First-principles data

With PBEsol at r2SCAN's lattice, we obtain for a defect pair of silicon on the hafnium site and aluminum on the hafnium site in polar orthorhombic hafnia [#29] (charge -3, C1 symmetry) a mean distance from Si to 3 O neighbours (for the defect's Si) of 1.732 Å and a bond length Al-O (the shortest at the defect) of 1.829 Å. Calculations on silicon on the aluminum site in alpha-aluminum oxide [#167] (charge +1, C3 symmetry) with r2SCAN yield a mean distance from Si to 3 O neighbours (for the defect's Si) of 1.767 Å and a net spin moment of 0 μB.